{"formula": "the gas-phase reaction Al(CH3CH(CH2)CH3)2(Me-amd) → AlH(CH3CH(CH2)CH3)(Me-amd) + CH3C(CH2)CH3", "case": "Me-amd: N,N'-dimethylacetamidinate", "xc": "RPBE//PBE0-D3(BJ)", "remark": "not checked against measurements", "molar enthalpy of reaction at 298 K [kJ mol⁻¹]": 53.4}
{"formula": "gas-phase reaction MoF4 + NH3 → MoF3(NH2) + HF", "xc": "r²SCAN-D4//PBE0-D3(BJ)", "remark": "not checked against measurements", "reaction enthalpy change, ΔH_rxn (298 K) [kJ mol⁻¹]": 40.8}
{"formula": "gas-phase reaction TeH(NMe2) → Te + HNMe2", "xc": "PBE0-D3(BJ)", "remark": "not checked against measurements; spin-orbit coupling is treated only roughly", "reaction enthalpy change, ΔH_rxn (298 K) [kJ mol⁻¹]": 58.1, "molar reaction entropy Δ_rS_m at 298 K and 1 bar [J/(mol K)]": 124}
{"formula": "protonolysis reaction TaF5(g) + N2H4(g) → Ta(NH2NH)F4(g) + HF(g)", "xc": "r²SCAN-D4//ωB97X-D3(BJ)", "remark": "the same calculation in ωB97M-V missed its lab check on transition metals' reaction enthalpies", "enthalpy change from reactants to products at 298 K [kJ mol⁻¹]": 31.0}
{"formula": "bimolecular gas-phase addition step Si2H6 + MoO2Cl2 → MoO(SiH3O)(SiH3)Cl2", "xc": "PBE0-D3(BJ)//ωB97X-D3(BJ)", "remark": "not checked against measurements", "enthalpy change from reactants to products at 298 K [kJ mol⁻¹]": -54.5}
{"formula": "the gas-phase reaction MoO2Br2 → MoOBr2 + O", "xc": "r²SCAN+rVV10//PBE0-D3(BJ)", "remark": "not checked against measurements", "molar enthalpy of reaction at 298 K [kJ mol⁻¹]": 627.0}
{"formula": "gas-phase reaction MoO2Cl → MoO2 + Cl", "xc": "r²SCAN-D4//PBE0-D3(BJ)", "molar enthalpy of reaction at 298 K [kJ mol⁻¹]": 452.2}
{"formula": "the gas-phase reaction ScEt3 + NH3 → ScEt2(NH2) + C2H6", "xc": "r²SCAN-D4//PBE0-D3(BJ)", "remark": "not checked against measurements", "reaction enthalpy change, ΔH_rxn (298 K) [kJ mol⁻¹]": -124.1}
{"formula": "the gas-phase ligand exchange HfCl4 + AlI3 → HfCl3I + AlClI2", "xc": "CCSD(T)//ωB97X-D3(BJ)", "remark": "not checked against measurements", "enthalpy change from reactants to products at 298 K [kJ mol⁻¹]": 4.4}
{"formula": "gas-phase reaction MoOBr3 + NH3 → MoOBr2(NH2) + HBr", "xc": "r²SCAN-D4//PBE0-D3(BJ)", "remark": "not checked against measurements", "reaction enthalpy change, ΔH_rxn (298 K) [kJ mol⁻¹]": 48.4}
{"formula": "the gas-phase reaction SiMe3(OEt) + H2O → SiMe3(OH) + EtOH", "xc": "PBE0-D3(BJ)", "remark": "not checked against measurements", "reaction enthalpy change, ΔH_rxn (298 K) [kJ mol⁻¹]": 4.9, "molar reaction entropy Δ_rS_m at 298 K and 1 bar [J/(mol K)]": 21}
{"formula": "protolysis reaction Al(CH3)2Cl(g) + HN(CH3)2(g) → Al(N(CH3)2)(CH3)2(g) + HCl(g)", "xc": "ωB97M-V//ωB97X-D3(BJ)", "enthalpy change from reactants to products at 298 K [kJ mol⁻¹]": 73.6, "reaction Gibbs free energy (T = 100 °C, p = 1 bar) [kJ mol⁻¹]": 86.3, "reaction Gibbs free energy (T = 200 °C, p = 1 bar) [kJ mol⁻¹]": 89.6, "reaction Gibbs free energy (T = 300 °C, p = 1 bar) [kJ mol⁻¹]": 92.7, "reaction Gibbs free energy (T = 400 °C, p = 1 bar) [kJ mol⁻¹]": 95.7}
{"formula": "gas-phase insertion TiCpCl3 + SiH2 → Ti(SiH2Cl)CpCl2", "xc": "PBE0-D3(BJ)//ωB97X-D3(BJ)", "remark": "the same calculation in ωB97M-V missed its lab check on transition metals' reaction enthalpies", "enthalpy change from reactants to products at 298 K [kJ mol⁻¹]": -205.7}
{"formula": "gas-phase reaction Si(CH3)3(N(CH3)2) + Si(OH)(NH2)3 → Si(CH3)3(OSi(NH2)3) + HN(CH3)2", "case": "second reactant: a molecular model of a silanol on nitride; surface modeled: silicon nitride", "xc": "CCSD(T)//ωB97X-D3(BJ)", "remark": "not checked against measurements", "enthalpy change from reactants to products at 298 K [kJ mol⁻¹]": -68.7}
{"formula": "the gas-phase reaction TiCp2Me2 + H2O → TiCpMe2(OH) + CpH", "xc": "ωB97M-V//PBE0-D3(BJ)", "remark": "not checked against measurements", "reaction enthalpy change, ΔH_rxn (298 K) [kJ mol⁻¹]": 7.6, "Gibbs energy change on reaction at 298 K and 1 bar [kJ mol⁻¹]": -9, "Gibbs energy change on reaction at 500 K and 1 bar [kJ mol⁻¹]": -22, "Gibbs energy change on reaction at 700 K and 1 bar [kJ mol⁻¹]": -34}
{"formula": "gas-phase reaction Hf(CH3)2Cp2 → Hf(CH3)2Cp + Cp", "xc": "RPBE//PBE0-D3(BJ)", "remark": "not checked against measurements", "molar enthalpy of reaction at 298 K [kJ mol⁻¹]": 336.8}
{"formula": "gas-phase reaction O3 → O2 + O", "xc": "rev-vdW-DF2//PBE0-D3(BJ)", "remark": "not checked against measurements", "molar enthalpy of reaction at 298 K [kJ mol⁻¹]": 168.6}
{"formula": "the gas-phase oxidative addition Co(CH2CHCH2)(CO)2 + H2O → CoH(CH2CHCH2)(OH)(CO)2", "xc": "PBE0-D3(BJ)//ωB97X-D3(BJ)", "remark": "the same calculation in ωB97M-V missed its lab check on transition metals' reaction enthalpies; a species has a lower, rearranged form", "enthalpy change from reactants to products at 298 K [kJ mol⁻¹]": 101.0}
{"formula": "gas-phase silyl group transfer between Co(CH2CHCH2)(CO)3 and Si2H6 producing Co(SiH3)(CO)3 and SiH3CH2CHCH2", "xc": "CCSD(T)//ωB97X-D3(BJ)", "remark": "not checked against measurements; a large T1 diagnostic", "enthalpy change from reactants to products at 298 K [kJ mol⁻¹]": 67.2}
{"formula": "gas-phase reaction SiMe2(OMe)2 → SiHMe2(OMe) + HCHO", "xc": "PBE0-D3(BJ)", "remark": "not checked against measurements", "reaction enthalpy change, ΔH_rxn (298 K) [kJ mol⁻¹]": 209.0, "molar reaction entropy Δ_rS_m at 298 K and 1 bar [J/(mol K)]": 162}
{"formula": "gas-phase reaction IrH(CO)4 → IrH(CO)3 + CO", "xc": "r²SCAN+rVV10//PBE0-D3(BJ)", "remark": "not checked against measurements", "molar enthalpy of reaction at 298 K [kJ mol⁻¹]": 127.6}
{"formula": "NiCl2 + SiH4 → NiH(SiH3)Cl2 (gas phase, oxidative addition)", "xc": "ωB97M-V//ωB97X-D3(BJ)", "remark": "this method missed its lab check on transition metals' reaction enthalpies; spin-contaminated; a species has a lower, rearranged form; a species is a high-lying singlet, not what would really form", "enthalpy change from reactants to products at 298 K [kJ mol⁻¹]": 179.8, "reaction Gibbs free energy (T = 100 °C, p = 1 bar) [kJ mol⁻¹]": 220.6, "reaction Gibbs free energy (T = 200 °C, p = 1 bar) [kJ mol⁻¹]": 231.6, "reaction Gibbs free energy (T = 300 °C, p = 1 bar) [kJ mol⁻¹]": 242.4, "reaction Gibbs free energy (T = 400 °C, p = 1 bar) [kJ mol⁻¹]": 252.9}
{"formula": "gas-phase ligand exchange MoH2Cp2 + SiH2I2 → MoHCp2I + SiH3I", "xc": "r²SCAN-D4//ωB97X-D3(BJ)", "remark": "not checked against measurements", "enthalpy change from reactants to products at 298 K [kJ mol⁻¹]": -5.4}
{"formula": "gas-phase reaction IrCp(cod) + NH3 → Ir(NH2)(cod) + CpH", "case": "cod: 1,5-cyclooctadiene", "xc": "PBE0-D3(BJ)", "remark": "not checked against measurements; a species has a lower, rearranged form", "reaction enthalpy change, ΔH_rxn (298 K) [kJ mol⁻¹]": 223.0, "molar reaction entropy Δ_rS_m at 298 K and 1 bar [J/(mol K)]": 40}
{"formula": "the gas-phase reaction Mo(CO)5 + cyclo[NHSiH2NHSiH2] → MoH(cyclo[NSiH2NHSiH2])(CO)5", "case": "second reactant: a molecular model of a silazane ring of two Si; surface modeled: silicon nitride", "xc": "PW6B95-D3(BJ)//ωB97X-D3(BJ)", "remark": "not checked against measurements; a structure keeps a stray imaginary mode", "enthalpy change from reactants to products at 298 K [kJ mol⁻¹]": 32.7}
{"formula": "gas-phase oxidative addition Ru(C2H5)Cp(CO) + SiH2Cl2 → RuH(SiHCl2)(C2H5)Cp(CO)", "xc": "ωB97M-V//ωB97X-D3(BJ)", "remark": "this method missed its lab check on transition metals' reaction enthalpies; the bond is only partly broken in the product", "enthalpy change from reactants to products at 298 K [kJ mol⁻¹]": -116.8, "reaction Gibbs free energy (T = 100 °C, p = 1 bar) [kJ mol⁻¹]": -48.5, "reaction Gibbs free energy (T = 200 °C, p = 1 bar) [kJ mol⁻¹]": -29.4, "reaction Gibbs free energy (T = 300 °C, p = 1 bar) [kJ mol⁻¹]": -10.4, "reaction Gibbs free energy (T = 400 °C, p = 1 bar) [kJ mol⁻¹]": 8.5}
{"formula": "metathesis reaction IrF6 + Al(C2H5)3 → Ir(C2H5)F5 + Al(C2H5)2F in the gas phase", "xc": "ωB97M-V//ωB97X-D3(BJ)", "remark": "not checked against measurements; strong spin-orbit coupling is left out", "enthalpy change from reactants to products at 298 K [kJ mol⁻¹]": -234.6, "reaction Gibbs free energy (T = 100 °C, p = 1 bar) [kJ mol⁻¹]": -249.2, "reaction Gibbs free energy (T = 200 °C, p = 1 bar) [kJ mol⁻¹]": -252.9, "reaction Gibbs free energy (T = 300 °C, p = 1 bar) [kJ mol⁻¹]": -256.6, "reaction Gibbs free energy (T = 400 °C, p = 1 bar) [kJ mol⁻¹]": -260.3}
{"formula": "the gas-phase reaction TeHEt → TeH2 + C2H4", "xc": "ωB97M(2)//PBE0-D3(BJ)", "remark": "not checked against measurements", "reaction enthalpy change, ΔH_rxn (298 K) [kJ mol⁻¹]": 96.3}
{"formula": "gas-phase reaction MoF6 + H2O → MoF5(OH) + HF", "xc": "ωB97M-V//PBE0-D3(BJ)", "remark": "not checked against measurements", "reaction enthalpy change, ΔH_rxn (298 K) [kJ mol⁻¹]": 14.0, "Gibbs energy change on reaction at 298 K and 1 bar [kJ mol⁻¹]": 8, "Gibbs energy change on reaction at 500 K and 1 bar [kJ mol⁻¹]": 4, "Gibbs energy change on reaction at 700 K and 1 bar [kJ mol⁻¹]": 0.0}
{"formula": "gas-phase silyl group transfer between IrCl3 and Si2H6 producing Ir(SiH3)Cl2 and SiH3Cl", "xc": "PW6B95-D3(BJ)//ωB97X-D3(BJ)", "remark": "not checked against measurements; strong spin-orbit coupling is left out", "enthalpy change from reactants to products at 298 K [kJ mol⁻¹]": -173.5}
{"formula": "gas-phase reaction AlH(CH3)I → AlI + CH4", "xc": "ωB97M(2)//PBE0-D3(BJ)", "remark": "not checked against measurements", "molar enthalpy of reaction at 298 K [kJ mol⁻¹]": 53.2}
{"formula": "gas-phase reaction TeHCl → Te + HCl", "xc": "PBE0-D3(BJ)", "remark": "not checked against measurements; spin-orbit coupling is treated only roughly", "reaction enthalpy change, ΔH_rxn (298 K) [kJ mol⁻¹]": 97.6, "molar reaction entropy Δ_rS_m at 298 K and 1 bar [J/(mol K)]": 97}